Computed values

r²SCAN run on Ba2HgAsSb [P21/m], (010) surface, 7.1 Å film finished: mean distance to the nearest neighbour = 2.928 Å, distance between the film's outermost nuclei = 5.298 Å, shortest distance between two atoms = 2.595 Å
LDA (VWN) run on (010)-oriented MoRuAl4 surface [No. 65], 16.9 Å film (remark: doubtful: it includes the strain energy of another functional's geometry) finished: surface energy = 1.18 J/m2
GGA-PBEsol run on Hf3RhCu2, (110) film, about 9 Å thick ({110} on the underlying cubic axes) finished: density of states within about 0.2 eV of the Fermi level = 0.905 states/eV per atom
HSE run on TaMo2Si6 [No. 21], neutral missing Ta atom, 36-atom cell, from the pure elements (remark: doubtful: it includes the strain energy of another functional's geometry) finished: defect formation energy = 3.54 eV
r²SCAN+D3(BJ)-ATM run on CaMgCu [No. 57], neutral antisite Mg on the Ca sublattice, 24-atom cell finished: density of states within about 0.4 eV of the Fermi level = 0.461 states/eV per atom
OFR2 run on RuIrO4 [I41md] finished: density of states within about 0.4 eV of the Fermi level = 0.482 states/eV per atom
r²SCAN run on Mg6AgAl [I4/mmm], (100) surface, 4.5 Å film (remark: doubtful) finished: work function = 3.75 eV
HSE run on (100)-oriented CaYSe2F surface [No. 129], 7.9 Å film finished: electron affinity = 3.59 eV
r²SCAN+rVV10 run on (100)-oriented BeZn2Te3 surface [No. 44], 8.4 Å film (remark: doubtful: it includes the strain energy of another functional's geometry) finished: surface energy = 0.46 J/m2
HSE12 run on Cr6N2AsP [No. 121] finished: net moment = 0.78 μB/atom
SevenNet-0 (machine-learned potential) run on Be2In4SiGeN8 [No. 38] finished: energy of formation = -0.30 eV/atom
GGA-PBEsol run on NbNiSi2 [P4/nmm] finished: bulk modulus = 185 GPa